Crystal  Space group  Functional  Lowest optical phonon at the zone centre (negative if imaginary) [cm⁻¹]
trigonal ordered In0.625Ga0.375S  #156  MACE-MPA-0+D3(BJ) (machine-learned potential)  13.53